Compound, Symmetry, Functional, 589 nm refractive index
C36H22F10, "P-1, #2", r2SCAN+rVV10 shifted to the HSE06 gap, 2.68